r²SCAN+rVV10 predicts that the InGaAs₂(001) [P-4m2] [zincblende (100)]/CdSnP₂(100) [I-42d] heterojunction, lattice match 3 (remark: not checked against measurements) has a valence offset (film less substrate) of 0.33 eV and a conduction offset (film less substrate) of -0.27 eV.
r²SCAN+rVV10 gives ScPd₃(100) [Pm-3m] on CuSbS₂(001) [Pnma] a shortest distance across of 2.48 Å and an interface dipole of 0.59 eV.
r²SCAN+rVV10 gives LaYO₃(110) [Pnma] on NiPS₃(001) [C2/m] a work of separation of 0.37 J/m², a shortest distance across of 3.23 Å and an interface dipole of -0.64 eV.
r²SCAN with HSE06 band edges gives NbN on 3C-SiC(110) (remark: this method failed its lab check) an electron barrier of 0.40 eV and a hole barrier of 1.82 eV.
r²SCAN gives a film of MoAl₅ on CdTe(001) an interface energy of 1.06 J/m².
r²SCAN with HSE06 band edges gives a film of RhGa on Ge(111) (remark: this method failed its lab check) an electron barrier of 0.71 eV and a hole barrier of -0.06 eV.
HSE06 predicts that In₀.₂₅Ga₀.₇₅N on GaN(0001) with F incorporated interstitially at the interface (2.85×10¹⁴ per cm²) has a segregation energy (from the interior of GaN) of -0.62 eV, a segregation energy (from the interior of In0.25Ga0.75N) of 0.03 eV and a partition energy (inside In0.25Ga0.75N less inside GaN) of -0.65 eV.
r²SCAN+rVV10 with HSE06 band edges gives the Ge(110) [Fd-3m]/CuInSe₂(110) [I-42d] heterojunction a valence offset (film less substrate) of 0.74 eV. Experimentally, the interface of Ge with CuInSe2 has a valence band offset of 0.48 eV (Ge's edge is the higher, amorphous Ge on fractured CuInSe2, photoemission).
HSE06 predicts that Mo in place of Ni at the interface of NiSi0.5Ge0.5(010) on Si0.5Ge0.5(001) (1.62×10¹⁴ per cm²) (remark: an idealized interface; the same calculation in r2SCAN failed its lab check) has an electron barrier of 0.77 eV and a hole barrier of 0.15 eV.
r²SCAN+rVV10 with HSE06 band edges gives the Lu₂WO₆(100) [P2/c]/FeS₂(100) [Pa-3] heterojunction a valence offset (film less substrate) of -1.65 eV and a conduction offset (film less substrate) of 0.85 eV.
HSE06 predicts that F-43m ZnS(110) on I-42d AgAlS2(110) (remark: this method missed its lab check) has a valence offset (film less substrate) of -0.53 eV and a conduction offset (film less substrate) of -0.31 eV.
r²SCAN+rVV10 with HSE06 band edges gives the Si₃N₄(10-10) [P31c]/Ca₃WO₆(010) [P2₁/c] heterojunction a valence offset (film less substrate) of 2.27 eV and a conduction offset (film less substrate) of 3.80 eV.
r²SCAN+rVV10 gives TaO₂(100) [P4₂/mnm] on Ba₂ZnO₃(010) [C2/c] a shortest distance across of 2.79 Å and an interface dipole of 2.05 eV.
r²SCAN+rVV10 with HSE06 band edges gives the GeAsSe(001) [Pnna]/ZrO₂(100) [Pca2₁] heterojunction a valence offset (film less substrate) of 1.71 eV and a conduction offset (film less substrate) of -1.51 eV.
r²SCAN+rVV10 gives Au(111) [Fm-3m] on CdBr₂(0001) [P6₃mc] [4H polytype] a shortest distance across of 3.21 Å and an interface dipole of 0.59 eV.
r²SCAN+rVV10 with HSE06 band edges predicts that the Cu₃Sn(001) [Pmmn]/MgBe₂N₂(10-11) [P-3m1] contact (remark: this method failed a lab check: a barrier's change between two metals on one substrate) has an electron barrier of 3.64 eV and a hole barrier of 1.79 eV.
r²SCAN+rVV10 gives Ti₅Si₄(001) [P4₁2₁2] on AlGaAs₂(100) [P-4m2] [zincblende (110)] a shortest distance across of 2.36 Å and an interface dipole of -0.79 eV.
r²SCAN+rVV10 with HSE06 band edges predicts that Pnnm CuSe2(001) on Pmn21 Ag3PS4(110) (remark: this method failed a lab check: a barrier's change between two metals on one substrate) has an electron barrier of 1.79 eV and a hole barrier of 0.51 eV.
r²SCAN gives TiAl on Si(110) an interface energy of 0.19 J/m².
r²SCAN predicts that a film of ZrBi on Si(110) has an interface energy of 0.11 J/m².
r²SCAN+rVV10 predicts that Pm-3m BaMoO3(110) on P3121 BeF2(10-11) has a shortest distance across of 1.52 Å and an interface dipole of -0.84 eV.
r²SCAN+rVV10 with HSE06 band edges predicts that Hf(0001) on an orthorhombic perovskite-type SrHfO₃(001) substrate has an electron barrier of 1.05 eV.
r²SCAN with hybrid band edges predicts that a film of Sc₀.₉B₀.₁O₁.₅ on GaN (remark: a learned potential made the glass) has a hole barrier of 1.203 eV.
r²SCAN gives amorphous Zr0.9Ga0.1O1.95 on Si (remark: a learned potential made the glass; this method failed its lab check) an insulator density of 5.135 g/cm³ and an insulator's optical permittivity of 4.337.
r²SCAN+rVV10 with HSE06 band edges predicts that monolayer PtSe2 on TiTe2 (remark: this method failed a lab check: a barrier's change between two contacts, against spectra) has an electron barrier of 0.885 eV and a hole barrier of 0.856 eV.
r²SCAN gives B in place of Si at the interface of C49-TiSi2(021) on Si(110) (1.19×10¹⁴ per cm²) (remark: an idealized interface; this method failed its lab check) an electron barrier of 0.69 eV and a hole barrier of 0.09 eV.
r²SCAN gives a film of TiIr on CdZnTe₂(110) an interface energy of 1.12 J/m².
HSE06 + spin-orbit coupling predicts that the Zn₀.₆₈₇₅Cd₀.₃₁₂₅S₀.₈₁₂₅Te₀.₁₈₇₅–ZnTe₀.₅Se₀.₅ heterointerface, (001) orientation, at the in-plane lattice constant of MgS has an electron barrier from the first layer into the second of 0.598 eV, a hole barrier from the first layer into the second of -0.782 eV, a calculated first layer's gap of 2.096 eV and a calculated second layer's gap of 1.912 eV.
r²SCAN predicts that largely disordered La3Mo on amorphous HfSiO4 with 2 O/nm² between them (remark: a learned potential made the glass) has a work function of the parted electrode of 2.651 eV and a unrelaxed work of separation of 3.155 J/m².
r²SCAN+rVV10 predicts that WSi₂(001) [I4/mmm] on InGaO₃(10-12) [P6₃/mmc] (remark: this method failed a lab check: work of separation) has a work of separation of 2.15 J/m².
dielectric-dependent PBE0 predicts that a film of Al₀.₆Ta₀.₄O₁.₆₃N₀.₁₈ on MoTe₂ monolayer (remark: a learned potential made the glass; this method failed its lab check) has a calculated insulator gap of 5.428 eV.
r²SCAN+rVV10 gives Sb(0001) on a SiC(110) (zinc blende type) substrate (remark: this method failed its lab check) a work of separation of 1.27 J/m², a work of adhesion (at most twice the metal's surface energy) of 0.60 J/m² and a contact angle of 0 degrees.